{"formula": "Cs2ClBr", "sg": "Fm-3m", "xc": "DFT (PBEsol)", "unit-cell parameter a [Å]": 8.332, "density [g/cm³]": 4.377, "average nearest-neighbor distance [Å]": 3.608}
{"formula": "Pb2HfTiO6 (lead hafnium titanium oxide)", "sg": "P4mm", "xc": "DFT (LDA)", "remark": "doubtful", "average electron effective mass [m_0]": 0.77}
{"formula": "Rh2Sb", "sg": "Fm-3m", "xc": "DFT (r2SCAN)", "single-crystal elastic constant C44 [GPa]": 51.06, "Voigt-Reuss-Hill Poisson ratio ν_VRH": 0.355, "aggregate compressional wave velocity V_P [km/s]": 4.999, "transverse elastic wave velocity in the polycrystal [km/s]": 2.369, "elastic Debye temperature θ_D [K]": 303.1}
{"formula": "ScGaN2 (scandium gallium nitride)", "sg": "P3m1", "xc": "PET-OMat-S (machine-learned potential)", "lowest Γ-point phonon frequency excluding acoustic modes (imaginary reported as negative) [cm^-1]": 140.5}
{"formula": "CaSnCl4", "sg": "P4/nmm", "case": "at 3 GPa", "xc": "GLLB-SC", "hole eff. mass (directional harmonic avg.) [m_0]": 1.629}
{"formula": "TaC", "sg": "P63/mmc", "xc": "RPBE", "near-Fermi-level density of states (DOS, window half-width ≈ 0.2 eV) [states/eV per atom]": 0.432, "mean carrier speed at the Fermi energy [10⁵ m/s]": 6.372}
{"formula": "Sn3SSeTe", "sg": "I4mm", "xc": "CHGNet 0.3.0 (machine-learned potential)", "mean atomic volume [A^3/atom]": 29.1}
{"formula": "molybdenum disulfide (MoS2)", "case": "2D form, +1.6% in-plane biaxial strain", "xc": "hybrid DFT (HSE06)", "computed band gap [eV]": 1.99}